First-principles data

At the HSE06-D3(BJ)//r2SCAN+rVV10 level, a neutral As atom on Si's site in clean antimony-terminated silicon (001) surface, 2×1 (2.36 nm² surface cell) (remark: r2SCAN+rVV10 missed its lab check; its electronic state is in doubt) shows a layer-9-to-layer-2 segregation energy, negative values favour segregation of -0.04 eV, a segregation energy from the ninth to the third atomic layer (between the dimer rows), negative if favourable of 0.14 eV, an E_seg(9→4), inter-row site, negative = favourable of 0.09 eV, a segregation energy to the 4th atomic layer from the 9th, under a dimer row (negative = energetically favored) of 0.00 eV and a ΔE(9→6), negative when favorable of -0.01 eV.

According to r2SCAN+rVV10, a neutral Ge atom on Si's site in clean germanium-terminated silicon (001) surface, 2×1 (2.36 nm² surface cell) (remark: this method missed its lab check) has a layer-9-to-layer-2 segregation energy, negative values favour segregation of -0.05 eV, a segregation energy from the ninth to the third atomic layer (between the dimer rows), negative if favourable of -0.02 eV, a ΔE(9→3) under a dimer row, negative when favorable of 0.02 eV, an E_seg(9→4), inter-row site, negative = favourable of -0.03 eV, a segregation energy to the 4th atomic layer from the 9th, under a dimer row (negative = energetically favored) of 0.02 eV and a ΔE(9→6), negative when favorable of 0.00 eV.

At the RPBE//r2SCAN+rVV10 level, a neutral As atom on Si's site in clean phosphorus-terminated silicon (001) surface, 2×1 (2.36 nm² surface cell) (remark: r2SCAN+rVV10 missed its lab check) shows a layer-9-to-layer-2 segregation energy, negative values favour segregation of -0.05 eV, a segregation energy from the ninth to the third atomic layer (between the dimer rows), negative if favourable of 0.05 eV, a ΔE(9→3) under a dimer row, negative when favorable of -0.07 eV, an E_seg(9→4), inter-row site, negative = favourable of 0.09 eV, a segregation energy to the 4th atomic layer from the 9th, under a dimer row (negative = energetically favored) of 0.03 eV and a ΔE(9→6), negative when favorable of 0.04 eV.

At the HSE06-D3(BJ)//r2SCAN+rVV10 level, a neutral C atom on Si's site in clean Si(001)-2×1, calculated in a cell of four dimers (1.18 nm² supercell) (remark: r2SCAN+rVV10 missed its lab check; its electronic state is in doubt) shows a segregation energy from the ninth atomic layer to the second atomic layer (negative if favourable) of -0.05 eV.

At the rev-vdW-DF2//r2SCAN+rVV10 level, a neutral Bi atom on Si's site in H/Si(001)-(2×1) surface (2.36 nm² supercell) (remark: r2SCAN+rVV10 missed its lab check) shows a segregation energy from the ninth atomic layer to the second atomic layer (negative if favourable) of -0.31 eV, a segregation energy from the ninth atomic layer to the third atomic layer (between the dimer rows) (negative if favourable) of -0.21 eV, a segregation energy from the ninth atomic layer to the third atomic layer (under a dimer row) (negative if favourable) of 0.06 eV, a segregation energy from the ninth atomic layer to the fourth atomic layer (between the dimer rows) (negative if favourable) of -0.18 eV, a segregation energy from the ninth atomic layer to the fourth atomic layer (under a dimer row) (negative if favourable) of 0.17 eV and a segregation energy from the ninth atomic layer to the sixth atomic layer (negative if favourable) of 0.00 eV.